DFT results

| Formula | Space group | Method | Result |
|---|---|---|---|
| Y(HSO4)3·H2O | No. 2 | r2SCAN with spin–orbit coupling | r2SCAN gap with the coupling 6.45 eV |
| CaF8Na2Pu | No. 119 | r2SCAN | sizes of spin moments (with spin-orbit coupling, Pu) 3.44 μB; net spin moment (with spin-orbit coupling) 3.85 μB per formula unit |
| Cu3Fr3S8Ta2 | No. 5 | r2SCAN+rVV10 | mean Bader basin volume (Fr) 41.4 Å³; mean Bader basin volume (Cu) 13.9 Å³; mean Bader basin volume (Ta) 13.9 Å³; mean Bader basin volume (S) 31.1 Å³ |
| Se4TaW | No. 6 | r2SCAN+rVV10 | electron mass within layers 1.6 m_e; electron density of states mass 1.0 m_e; effective density of conduction states at 300 K 2.5e+19 per cm³; distance to the next conduction band of its spin 1.93 eV; hole mass 1.1 m_e; hole mass within layers 0.76 m_e |
| IrRu2Y3 | No. 123 | r2SCAN | states at Fermi level with spin-orbit coupling 0.49 per eV per atom; cohesive energy with spin-orbit coupling 5.62 eV/atom |
| LaNiCuSn2 | P4/nmm | r2SCAN | absorption of a small sphere in water (400 to 700 nm) 17 μm²/μm³; absorption of a small sphere in water (700 to 1350 nm) 8.5 μm²/μm³ |
| AsCu2Pd3 | No. 65 | r2SCAN | mean interband ε2 from 800 to 2500 nm 49 |
| Na3O6Sc2Zr | No. 12 | r2SCAN | calculated band gap 0.0 eV |